Simulation summary

Q: What does PBEsol ΔSCF on r2SCAN+rVV10 geometries give for a surface O atom (bonded to H, and to Hf of the adsorbate; accepting an H bond from O, donating an H bond to O; 1.5 Å below the adsorbate-free surface's top heavy atom) beside the adsorbed product of the step O-H* + O-Hf(NMe2)3* → (O)2Hf(NMe2)2* + HNMe2 (earlier: Hf(NMe2)4 binds at O-H and loses NMe2 as HNMe2) on a-InGaZnO<sub>4</sub> with OH coverage of 6.9 nm⁻² (at a coverage of 0.86/nm²) (remark: its lab check passed, but had no case like this; one small patch, and a learned potential made the glass; the surface is metastable, as it has a lower form; the product may have lower forms)?
A: The core-level O 1s binding energy (from the vacuum level of the adsorbate-free surface, calibrated to one measured line) is 535.18 eV and the core-level O 1s binding-energy shift (relative to the substrate's own line) is 0.54 eV.

Task: estimate the RPBE ΔSCF on r2SCAN+rVV10 geometries result for an F atom (bonded to C; F-C 1.35 Å; one of 3 alike) of intact adsorbed hexafluoroacetylacetone (enol) on clean C54-TiSi<sub>2</sub>(001) (at a coverage of 0.64/nm²) (remark: not checked against measurements; the thin slab distorts; the surface is metastable, as it has a lower form).
Answer: core-level F 1s binding-energy shift (relative to F bonded to C in gaseous Hhfac, F-C 1.35 Å, after adding the adsorbate-free surface's work function) -2.54 eV

Task: estimate the HSE06 hybrid DFT result for gallium vacancy in the vicinity of the interface between a pseudomorphic Al<sub>0.5</sub>Ga<sub>0.5</sub>N layer and GaN(0001) (Al<sub>0.5</sub>Ga<sub>0.5</sub>N side, 1.6 Å from interface 1, adjacent GaN (0001) with Ga polarity, 4 N bonded site) (remark: one site in one model; a metastable level; the defect moves or rebonds away from this site; this method missed its lab check).
Answer: transition level above valence band of GaN (+3/+2) 0.94 eV, transition level below conduction band of GaN (+3/+2) 2.28 eV, transition level above valence band of Al0.5Ga0.5N (+3/+2) 1.26 eV and transition level below conduction band of Al0.5Ga0.5N (+3/+2) 2.89 eV

Task: estimate the DD-PBE0 result for oxygen vacancy in amorphous indium–gallium–zinc oxide (In:Ga:Zn atomic ratio 1:3:6) (sample size 32 (sites that can act as electron traps), Fermi level at E<sub>C</sub>) (remark: a learned potential made the glass; not checked against measurements).
Answer: share of sites whose stable charge is +2 6 %

Q: What does RPBE on r2SCAN geometries give for interstitial Fe in Mo2C (space group Pbcn)?
A: The magnetic moment of Fe is 1.06 μB.

Task: estimate the optB88-vdW//rev-vdW-DF2 result for the bond-breaking step P(CH<sub>3</sub>)<sub>3</sub>* → P(CH<sub>3</sub>)<sub>2</sub>* + CH<sub>3</sub>* on the Al/Cu-terminated (101) slab of θ-CuAl<sub>2</sub> (remark: the same calculation in rev-vdW-DF2 missed its lab check).
Answer: activation barrier from the adsorbed reactant 1.81 eV and energy of the transition state relative to the gas-phase reactant 0.59 eV

Task: estimate the r2SCAN+rVV10//rev-vdW-DF2 result for adsorbed CH<sub>2</sub>CH on Ir(100) (remark: the same calculation in rev-vdW-DF2 missed its lab check; some starts fell apart, so it may be short-lived).
Answer: formation energy (against CH4(g) and H2(g)) 0.92 eV

Q: What does PBEsol ΔSCF on r2SCAN+rVV10 geometries give for a Cl atom (in Cl5Si2; bonded to Si; one of 5 alike) of the adsorbed product of the step O-H* + Si2Cl6 → O-Si(SiCl3)Cl2* + HCl (SiCl3 = trichlorosilyl) on AlN(10-10) slab with each top Al terminated by a single OH and each top N by a single H (at a coverage of 1.08/nm²) (remark: its lab check passed, but had no case like this; the surface is metastable, as it has a lower form; the product may have lower forms)?
A: The core-level Cl 2p3/2 binding energy (from the vacuum level of the adsorbate-free surface, calibrated to one measured line) is 204.74 eV.

Task: estimate the r2SCAN on r2SCAN+rVV10 geometries result for an F atom (bonded to C, and to La of the surface) of intact adsorbed hexafluoroacetylacetone (enol) on La<sub>2</sub>O<sub>3</sub>(0001) (hexagonal phase, clean surface) (at a coverage of 0.83/nm²).
Answer: Bader charge of F (ground state) -0.68 e

Q: What does LAK ΔSCF on r2SCAN geometries give for an added C atom (bonded to 2 Al at 2.04 to 2.05 Å, 3 Ti at 2.16 to 2.33 Å and 1 Hf at 2.60 Å; 0.5 Å outside the electrode's outer plane) at interstitial C (0.5 Å outside the electrode's outer plane) in a stack of Ti<sub>3</sub>AlC–monoclinic HfO<sub>2</sub>–Ti<sub>3</sub>AlC junction with all three layers (001)-oriented (remark: atoms' shifts narrowly missed their lab check; one small model of the interface; the stack's own moments are left out)?
A: The core-level C 1s binding energy (from the Fermi level, calibrated to one measured line) is 282.52 eV and the core-level C 1s binding-energy shift (relative to the mean line inside the electrode without the defect) is 0.52 eV.

Q: What does RPBE//rev-vdW-DF2 give for CH<sub>3</sub>CH(CH<sub>2</sub>)CH<sub>3</sub>* dissociation to CH<sub>3</sub>C(CH<sub>2</sub>)CH<sub>3</sub>* + H* over Al-precovered, Al-terminated Al<sub>3</sub>Ta(110) (17.2 adatoms/nm²) (A = 1.4 nm²)?
A: The reverse activation barrier from the separately adsorbed products is 0.43 eV.

Task: estimate the transition-state theory with Eckart tunneling on PW6B95-D3(BJ)//ωB97X-D3(BJ) result for the gas-phase ligand exchange SiBr4 + SiH2Cl2 → SiHBr3 + SiHBrCl2 (remark: not checked against measurements).
Answer: log10 of the rate constant in cm³ molecule⁻¹ s⁻¹ (100 °C, high-pressure limit) -38.2, log10 of the rate constant in cm³ molecule⁻¹ s⁻¹ (200 °C, high-pressure limit) -33.3, log10 of the rate constant in cm³ molecule⁻¹ s⁻¹ (300 °C, high-pressure limit) -30.1 and log10 of the rate constant in cm³ molecule⁻¹ s⁻¹ (400 °C, high-pressure limit) -27.8